Simulation summary

[VASP (RPBE)] Rh₃Sn/Rh(111) under −1% strain at 180 °C and 100 Pa (remark: counted from water less hydrogen): ΔE(O*) = 1.22 eV
[RPBE] (111) surface of copper at 10000 Pa and 400 °C (remark: counted from water less hydrogen): ΔE(O*) = 1.04 eV
[RPBE] Ir/Re/Ru(0001) (ε = +1.5%, T = 150 °C, p = 100 Pa) (remark: counted from water less hydrogen): ΔE(O*) = 1.22 eV
[VASP (RPBE)] Rh(111), 250 °C, 100 Pa (remark: counted from water less hydrogen): ΔE(O*) = 0.75 eV
[VASP (RPBE)] Rh₃Pt/Ru(0001) under −2% strain at 250 °C and 1000 Pa (remark: counted from water less hydrogen): ΔE(O*) = 0.97 eV
[VASP (RPBE)] Cu3Pt/Cu(111) at +2% strain, 400 °C, 100 Pa (remark: counted from water less hydrogen): ΔE(O*) = 1.45 eV
[RPBE] −2%-strained Pt/Rh(111) surface at 1 Pa and 25 °C (remark: counted from water less hydrogen): ΔE(O*) = 2.13 eV
[RPBE] −1.5%-strained Pt/Ru(0001) surface at 1000 Pa and 400 °C (remark: counted from water less hydrogen): ΔE(O*) = 2.37 eV
[our DFT code (PBE)] Ru₃Au/Ru(0001) under −1% strain at 150 °C and 100 Pa (remark: counted from water less hydrogen): ΔE(O*) = -0.18 eV
[RPBE] Os₃Pd overlayer on Os(0001) (350 °C, 100 Pa) (remark: counted from water less hydrogen): ΔE(O*) = -0.40 eV
[RPBE] Cu/Ru(0001) at −1% strain, 200 °C, 100 Pa (remark: counted from water less hydrogen): ΔE(O*) = 0.78 eV
[VASP (RPBE)] Cu₃Pt overlayer on Ir(111) (25 °C, 1000 Pa) (remark: counted from water less hydrogen): ΔE(O*) = 0.94 eV